Computed values

Formula & Space group & observed & Functional & Remark & Result \\
\hline
Ba2OTe & P4/nmm & - & r²SCAN & without LO-TO splitting & highest optical phonon frequency at Γ 373 cm^-1 \\
scheelite-type YVO4 & - & YVO4 (I41/amd): band gap = 3.7 eV (phosphor host, Eu activated) & HSE & - & calculated VBM–CBM gap 4.40 eV \\
CuGa3O5 & P-6m2 & - & r²SCAN & - & E_form -1.76 eV atom⁻¹ \\
BiSbS2I2 & Pmn21 & - & r²SCAN+rVV10 & - & E_form -0.44 eV atom⁻¹ \\